Calculated properties

According to PBEsol+DMFT, C40 VSi2 has a largest lasting magnetic moment of any d shell in the paramagnetic regime of 0.229 μ_B, a largest instantaneous d-shell moment m_inst of 1.831 μ_B and a mass enhancement m*/m of 1.217.
According to HSEsol, Sr2Pd2Au2As2BiSb in Imma has a theoretical energy gap of 0.00 eV.
According to vdW-DF2, a neutral aluminum-site vacancy (12-fold site) in LuFe4Al8 in I4/mmm (relative to the pure elements, supercell of 26 atoms) (remark: doubtful: it includes the strain energy of another functional's geometry) has a formation enthalpy of 1.85 eV.
According to GAM, the (100) surface of BaZn2Al5 in Immm (6.3 Å film) has an electron work function of 3.63 eV.
According to GW (G0W0 from PBE), SrSnS2 in Cm has a theoretical minimum vertical band gap of 0.794 eV.
At the mTASK level, the (100) facet of KHS in Cmcm (4.6-Å-thick slab) shows an ionisation energy of 4.98 eV.
At the HSE06 level, Pb2SSe in I4_1/amd shows a ΔEf of -0.58 eV/atom.
At the r2SCAN level, a (110) film of Ta4VMo (about 9 Å thick, with Cr for the outermost V) shows an electron work function of 4.68 eV.
At the HSE06 level, the (110) surface of KLiO in Cmce (12.8 Å film) shows a surface formation energy of 0.45 J/m2.
At the PBEsol level, the (100) facet of InGa2As2Sb in Imm2 (4.2-Å-thick slab) shows an EA of 3.80 eV.
At the HSE06 level, the (001) facet of BaSn2O3 in Imma (5.1-Å-thick slab) shows an EA of 2.60 eV.
According to GAM, a neutral copper interstitial in MnS2O6F2 in P-3 (33-atom supercell) has a net spin magnetization integrated over the cell of 14 μ_B and a largest on-site spin moment of 4.609 μ_B.
According to rev-vdW-DF2, a thin film exposing the (101) face of Ca5Ag4Zn (~7 Å thick ({510} of the parent cubic lattice), outermost Ag replaced by Au) has a theoretical energy gap of 0.00 eV.
At the HSE06 level, the (100) surface of TaNb8 in I4/mmm (9.8 Å film) shows an electron work function of 3.51 eV.
At the r2SCAN level, the (10-10) facet of CrFe3Sb4 in P-3m1 (3.4-Å-thick slab) shows a DOS within ~0.2 eV of EF of 0.484 states/eV per atom, a spin polarization ratio near the Fermi energy of -53.63 % and a largest on-site spin moment of 3.831 μ_B.
At the PBEsol level, Tl2ReCl6 in Fm-3m (remark: not the ground state) shows a largest on-site spin moment of 1.874 μ_B.
At the HSE12s level, a sheet of SrMg2I6 shows an ionisation energy of 7.27 eV.
According to PBEsol, nitrogen-site carbon (next to 4 Sc and 2 Y) in YSc6InN8 in C2/m (substituted fraction x = 1/16) (remark: doubtful) has a net spin magnetization integrated over the cell of 0.303 μ_B and a largest on-site spin moment of 0.142 μ_B.
According to SevenNet-l3i5 (machine-learned potential), Sr4Cu4Sb3As in I4mm has a bulk modulus B of 33 GPa.
At the HSE06 level, the (010) surface of CaMg2Rh in Pnma (11.7 Å film) (remark: doubtful: it includes the strain energy of another functional's geometry) shows a surface formation energy of 0.82 J/m2.
According to r2SCAN, the (10-10) facet of Ni3Au2CuSn6 in P-3m1 (3.5-Å-thick slab) has a surface formation energy of 0.89 J/m2.
At the r2SCAN level, Mn5CuGe2 in Amm2 shows a mean nearest-neighbour (NN) distance of copper for a coordination number of 12 of 2.653 Å.
At the PBEsol level, the (110) facet of Ba2Ca3Ag2 in C2/m (12.6-Å-thick slab) shows an electron work function of 2.61 eV.
According to PBEsol, the (11-20) facet of Ti2PtCuAl2 in P-6m2 (4.3-Å-thick slab) has an electron work function of 4.74 eV.